DFT results

Compound & Symmetry & Functional & Result \\
\hline
Cs2RbPbBr5 & Immm, no. 71 & r²SCAN+rVV10 shifted to the HSE06 gap & real part of the refractive index for E ∥ a at 589 nm 1.95; refractive index at 589 nm for light polarized along b 1.82; n (E ∥ c, λ = 589 nm) 1.84 \\
Y6IrSb2 & P-62m, no. 189 & r²SCAN+rVV10 & Fermi-level DOS projected onto Y 4d orbitals (per eV per Y atom) 0.51; Fermi-level DOS projected onto Ir 5d orbitals (per eV per Ir atom) 0.17; Fermi-level DOS projected onto Sb 5s orbitals (per eV per Sb atom) 0.009; Fermi-level DOS projected onto Sb 5p orbitals (per eV per Sb atom) 0.066 \\
LiAcPuTe3 & P21/m, no. 11 & r²SCAN+rVV10 & electric field gradient V_zz at Li 0.028 ×10²¹ V/m²; EFG asymmetry (Li) 0.50; size of the Li NMR quadrupolar coupling C_Q 0.027 MHz; highest nuclear quadrupole resonance frequency of lithium 0.014 MHz; electric field gradient V_zz at Ac -11.5 ×10²¹ V/m²; EFG asymmetry (Ac) 0.30 \\
Ag6AuBi & P-6m2, no. 187 & r2SCAN meta-GGA & bulk elastic modulus 93 GPa \\
C13SbN2H11Br2 & Cm, no. 8 & r²SCAN+rVV10 & formation enthalpy -0.08 eV/atom \\
Cu6AuZn12 & R-3, no. 148 & r2SCAN meta-GGA & bare plasma frequency ω_pl 8.29 eV; rms band velocity at the Fermi level 12.3 ×10⁵ m/s; ρλ 9.09 ×10⁻¹⁶ Ω m²; minimum plasma frequency 8.12 eV; largest principal value of ω_p 8.63 eV; product of resistivity and electron mean free path along the most favourable axis 8.48 ×10⁻¹⁶ Ω m² \\
BaSrHfS4 & I4mm & HSE06 hybrid DFT & calculated VBM–CBM gap 1.50 eV \\
Ag2Au6Ge & Cmmm, no. 65 & r2SCAN meta-GGA & real relative permittivity (n² − k²) at 633 nm -20; imaginary part of the dielectric constant at a wavelength of 633 nm 9.5 \\
LiBa2Cu3O6 & Fmmm & r2SCAN meta-GGA & electron effective mass m_e* along the c direction 0.81 m_0; electron effective mass m_e* along the b direction 1.6 m_0; m_e*[100] 33 m_0 \\
RbCaErBr6 & P-31c, no. 163 & r²SCAN+rVV10 & electron band mass 5.50 m_0 \\
Zr4Cr4Si7 & I4/mmm & r2SCAN meta-GGA & volume per atom 15.3 Å³/atom \\
CaCoHf2N4 & Cmcm, no. 63 & r2SCAN meta-GGA & maximum integrated spin magnetization within an atomic sphere 1.85 Bohr magnetons \\